DFT results

monoclinic zirconia, O-site As, on the O site with 3 Zr neighbours at a mean 2.09 Å, net spin 0 μB at charge +5 and 1 μB at charge +4, in a metastable form at charge +4
functional: DD-r2SCAN
remark: it has rearranged away from the named sites; one charge is never the lowest (negative U); such barriers missed their lab check, and real ones can be far lower
Marcus capture barrier (electron capture at charge +5): 0.59 eV

monoclinic HfO2 [P21/c], In on Hf's site next to Lu on Hf's site, net spin 1 μB at charge -1 and 0 μB at charge -2, in a metastable form at charge -2
functional: HISS
remark: one charge is never the lowest (negative U); the pair isn't bound at some charges; the host also self-traps holes; such barriers missed their lab check, and real ones can be far lower
Marcus capture barrier (hole capture at charge -2): 0.01 eV

α-quartz SiO2 [P3221], Zr on Si's site next to Zr on Si's site, net spin 0 μB at charge 0 and 1 μB at charge -1, in a metastable form at charge 0
functional: DD-r2SCAN
remark: the same atoms are lower as another defect; the pair isn't bound at some charges; the carrier changes its orbital on the way; such barriers missed their lab check, and real ones can be far lower
Marcus capture barrier (electron capture at charge 0): 0.00 eV

wurtzite GaN [P63mc], P on N's site next to interstitial F, net spin 0 μB at charge +1 and 1 μB at charge 0
functional: r²SCAN
remark: one charge is never the lowest (negative U); one vibration describes it poorly; from an extrapolated curve; such barriers missed their lab check, and real ones can be far lower
Marcus capture barrier (electron capture at charge +1): 0.02 eV
Marcus capture barrier (hole capture at charge 0): 0.06 eV

molybdenite (molybdenum disulfide) [P6_3/mmc], S-site N, net spin 1 μB at charge 0 and 0 μB at charge -1
functional: HSE06
remark: such barriers missed their lab check, and real ones can be far lower
Marcus capture barrier (hole capture at charge -1): 0.38 eV

silicon-I, defect pair of a substitutional Sb impurity and a substitutional Te impurity, net spin 0 μB at charge +1 and 1 μB at charge 0
functional: HSE06
remark: it has rearranged away from the named sites; depends on the cell's size; such barriers missed their lab check, and real ones can be far lower
Marcus capture barrier (electron capture at charge +1): 0.02 eV

alpha-Al2O3 [R-3c], Ga on Al's site next to a vacancy of O, net spin 1 μB at charge +1 and 0 μB at charge 0
functional: DD-r2SCAN
remark: one charge is never the lowest (negative U); such barriers missed their lab check, and real ones can be far lower
Marcus capture barrier (electron capture at charge +1): 1.90 eV
classical capture barrier from the configuration-coordinate curves (hole capture at charge 0): 1.15 eV
Marcus capture barrier (hole capture at charge 0): 0.80 eV

rutile TiO2 [P42/mnm], Ru on Ti's site, net spin 3 μB at charge +1 and 2 μB at charge 0, in a metastable form at charge +1
functional: HSE06
remark: depends on the cell's size; such barriers missed their lab check, and real ones can be far lower
Marcus capture barrier (electron capture at charge +1): 0.29 eV

diamond-cubic Ge [Fd-3m], As on Ge's site next to a vacancy of Ge, net spin 0 μB at charge -1 and 1 μB at charge -2
functional: HSE06
remark: the spin is unsure; other motions may carry the capture; depends on the cell's size; such barriers missed their lab check, and real ones can be far lower
Marcus capture barrier (hole capture at charge -2): 0.45 eV

ordered Hf0.5Zr0.5O2 [Pc], defect pair of O-site F and the H interstitial, on the O site with 1 Hf + 2 Zr neighbours at a mean 2.11 Å, net spin 1 μB at charge +1 and 0 μB at charge 0, in a metastable form at charge +1
functional: r²SCAN
remark: one charge is never the lowest (negative U); from an extrapolated curve; such barriers missed their lab check, and real ones can be far lower
Marcus capture barrier (electron capture at charge +1): 0.43 eV

β-Ga2O3 [C2/m], Li on Ga's site next to a vacancy of O, on the Ga site with 4 O neighbours at a mean 1.84 Å and the O site with 3 Ga neighbours at a mean 1.91 Å, net spin 1 μB at charge +1 and 0 μB at charge 0
functional: DD-r2SCAN
remark: the host also self-traps holes; such barriers missed their lab check, and real ones can be far lower
Marcus capture barrier (hole capture at charge 0): 0.03 eV

zinc-blende gallium arsenide, defect pair of an As-site vacancy and the H interstitial, net spin 0 μB at charge 0 and 1 μB at charge -1, in a metastable form at charge 0 and -1
functional: r²SCAN
remark: one charge is never the lowest (negative U); the carrier changes its orbital on the way; from an extrapolated curve; such barriers missed their lab check, and real ones can be far lower
Marcus capture barrier (electron capture at charge 0): 0.09 eV
classical capture barrier from the configuration-coordinate curves (hole capture at charge -1): 1.16 eV
Marcus capture barrier (hole capture at charge -1): 0.19 eV

bixbyite In2O3 [Ia-3], N on O's site, net spin 2 μB at charge +3 and 1 μB at charge +2
functional: HISS
remark: such barriers missed their lab check, and real ones can be far lower
Marcus capture barrier (electron capture at charge +3): 0.01 eV

β-silicon nitride [P6_3/m], defect pair of Si-site Ge and Si-site P, net spin 0 μB at charge +1 and 1 μB at charge 0
functional: r²SCAN
remark: one charge is never the lowest (negative U); such barriers missed their lab check, and real ones can be far lower
Marcus capture barrier (electron capture at charge +1): 0.00 eV
classical capture barrier from the configuration-coordinate curves (hole capture at charge 0): 1.18 eV
Marcus capture barrier (hole capture at charge 0): 1.41 eV

cubic magnesium oxide (MgO) [Fm-3m], O-site C, net spin 1 μB at charge +3 and 2 μB at charge +2, in a metastable form at charge +3
functional: HSE06
remark: it has rearranged away from the named sites; one charge is never the lowest (negative U); one vibration describes it poorly; such barriers missed their lab check, and real ones can be far lower
Marcus capture barrier (electron capture at charge +3): 1.13 eV
classical capture barrier from the configuration-coordinate curves (hole capture at charge +2): 0.06 eV
Marcus capture barrier (hole capture at charge +2): 0.08 eV

monoclinic IGZO (InGaZnO4) [P2/m], defect pair of an In-site vacancy and the H interstitial, with its cations ordered, on the In site with 6 O neighbours at a mean 2.19 Å, net spin 1 μB at charge -1 and 0 μB at charge -2
functional: HSE06
remark: from an extrapolated curve; such barriers missed their lab check, and real ones can be far lower
Marcus capture barrier (electron capture at charge -1): 0.09 eV
classical capture barrier from the configuration-coordinate curves (hole capture at charge -2): 0.02 eV
Marcus capture barrier (hole capture at charge -2): 0.00 eV